DFT results

| crystal | symmetry | case | method | result | measured |
|---|---|---|---|---|---|
| Ge3Cl2Br4 | P-3m1 | +1.2% biaxial strain in the (0001) plane | DFT (LDA) | calculated E_g (direct) 2.157 eV | - |
| P4SO6 | P21/c | at 3 GPa | HSE06+D3(BJ) | calculated E_g (direct) 4.036 eV; orientationally averaged effective hole mass (harmonic average) 0.654 m0 | - |
| stannite-type Cu2HgGeS4 | - | - | sX-LDA | calculated E_g (direct) 1.277 eV | Cu2HgGeS4 (high-temperature orthorhombic, Pmn21): band gap = 1.6 eV |
| Sc2In2P3F3 | C2 | -1.5% uniaxial strain along [010] | DFT (r2SCAN) | calculated E_g (direct) 0.839 eV | - |